Crystal	System	Theory	Remark	Result
ligand exchange reaction [Mn(C3H4N2)(H2O)5]²⁺ + C3H4N2 → [Mn(C3H4N2)2(H2O)4]²⁺ + H2O in water	ligand, in any protonation state: imidazole	r²SCAN-D4/SMD//B3LYP-D4 with 12 explicit outer waters	the same calculation in ωB97M-V/SMD missed its lab check; the method's mean absolute error on like measurements is 2.9 log units	log10 of the stability constant at 25 °C 2.7
[Ge(H2O)4]²⁺ + C2H3O2⁻ = [Ge(C2H4O2)(OH)(H2O)]⁺ + 2 H2O (aqueous)	ligand, in any protonation state: acetate	ωB97M-V/SMD//B3LYP-D4 with 12 explicit outer waters	this method missed its lab check; the method's mean absolute error on like measurements is 2.5 log units; a species may have a lower form	log10 of the stability constant at 25 °C 4.5; standard free energy of reaction (ΔG°_r, 25 °C) -25.6 kJ/mol
displacement of 3 H2O from [Ca(H2O)9]²⁺ by Br⁻ to yield [CaBr(H2O)6]⁺ in water	-	ωB97M-V/SMD//B3LYP-D4 with no outer waters	this method missed its lab check; the method's mean absolute error on like measurements is 9.3 log units	log10 of the stability constant at 25 °C 6.1; standard free energy of reaction (ΔG°_r, 25 °C) -34.9 kJ/mol
complexation reaction [Co(C2H3O2)2(H2O)4] + C2H3O2⁻ → [Co(C2H3O2)3(H2O)3]⁻ + H2O in water	ligand, in any protonation state: acetate	PBE0-D3(BJ)/SMD//B3LYP-D4 with no outer waters	the same calculation in ωB97M-V/SMD missed its lab check; the method's mean absolute error on like measurements is 10.0 log units	log10 of the stability constant at 25 °C 4.5